Crystal & Space group & Method & Density [g/cm³] & Energy above competing phases [meV/atom] & Cohesive energy [eV/atom] & experimental value \\
\hline
LiNH2 & P2/c & r2SCAN+rVV10 & 1.19 & 19 & 3.34 & LiNH2 (I-4): density 1.18 g/cm³ (298 K) \\